First-principles data

compound; space group; case; method; remark; result
InGaCrAlO6; R3; spins up-up-down; HISS; -; "largest spin moment on one atom 2.442 μB; energy relative to the parallel start -0.256 meV per Cr atom"
rutile vanadium dioxide; -; UUDD spin arrangement; DFT (PBEsol); -; "largest spin moment on one atom 0.693 μB; energy relative to the parallel start 46.09 meV per V atom; density of states within about 0.4 eV of the Fermi level 0.725 states/eV per atom"
rhombohedral La₂NiO₆V; R3̄; (0001)-plane biaxial strain: +0.5%; r2SCAN meta-GGA; not the ground state; "largest spin moment on one atom 1.622 μB; energy relative to the unstrained cell 0.514 meV/atom; mean in-plane stress, positive in tension 1.661 GPa"
tetragonal Br₂Cl₄K₂Mn; I4/mmm; +2.4% strain along [001], no Poisson relaxation; DFT (PBEsol); -; "largest spin moment on one atom 2.881 μB; magnetocrystalline anisotropy (positive for an easy axis) -0.035 meV/atom; magnetocrystalline anisotropy per volume (positive for an easy axis) -0.211 MJ/m³; orbital moment of the most magnetic element -0.004 μB; energy relative to the unstrained cell 0.771 meV/atom; uniaxial stress, positive in tension 0.501 GPa"
rhombohedral Mn₂Na₂NiO₆; R3; in the NiAg₂Mn₂O₆ lattice; r2SCAN meta-GGA; -; largest spin moment on one atom 2.845 μB
Li4CoN2; Immm; -; r²SCAN+rVV10; -; largest spin moment on one atom 2.219 μB
MnH12TeO9; R3; at 3 GPa; r2SCAN meta-GGA; -; largest spin moment on one atom 4.587 μB
SrMnAs2; I4/mmm; at 1.5 GPa; DFT (PBEsol); -; largest spin moment on one atom 3.129 μB
monoclinic Cr₂Ga₂S₅Se; Cm; ferromagnetic order; r2SCAN meta-GGA; -; largest spin moment on one atom 2.838 μB
rhombohedral BaCl₆Mo; R3̄; -; HSE06 hybrid DFT; -; largest spin moment on one atom 1.693 μB
orthorhombic FeK₂Se₂; Ibam; -; HLE16; -; largest spin moment on one atom 3.361 μB
hexagonal NiSn₂U₂Zn; P6̄m2; (0001) in-plane biaxial strain of +3%, no out-of-plane cell relaxation; DFT (PBEsol); doubtful: the result may have an error that comes from the set-up or the analysis; largest spin moment on one atom 2.065 μB